Simulation summary

Crystal  System  Functional  Remark  log10 of the attempt frequency in s⁻¹ at 25 °C, including the zero-point energy factor  log10 of the rate constant in s⁻¹ from the pre-reaction complex at 400 °C  log10 of the reaction rate per bond in s⁻¹ at 400 °C, in equilibrium with the gas at 1 bar  log10 of the attempt frequency in s⁻¹ at 400 °C, including the zero-point energy factor  log10 of the rate constant in s⁻¹ from the pre-reaction complex at 900 °C  log10 of the reaction rate per bond in s⁻¹ at 900 °C, in equilibrium with the gas at 1 bar
amorphous SiOₓ with x = 1.75 (modelled as Si40O70)  reaction Si-Si + HCl → Si-Cl + H-Si of one molecule with one Si-Si bond, at one 2.34 Å bond picked as typical, with the attacked Si bonded to 3 O and 1 Si, and the leaving Si to 3 O and 1 Si at angles of 102°, 115° and 120° to the bond  transition-state theory on r2SCAN+rVV10  not checked against measurements; the glass is a bond-switching model; other bonds change too; the highest of 2 saddles; no tunnelling or back reaction  12.2  0.3  -4.8  11.9  5.1  -0.4
OSG network (SiCOH) of composition Si30C10O55H30 with a third as many CH3 groups as silicon atoms  reaction Si-O + H2S → Si-SH + H-O of one molecule with one Si-O bond, a single typical 1.62 Å bond between the attacked Si (bound to 4 O) and the leaving O (bound to 2 Si, bond angle 137°)  transition-state theory on r2SCAN+rVV10  not checked against measurements; the glass is a bond-switching model; rough, as the saddle's unstable mode wasn't resolved; the attacked bond doesn't fully break; no tunnelling or back reaction  12.4  -2.4  -9.7  12.0  3.6  -3.4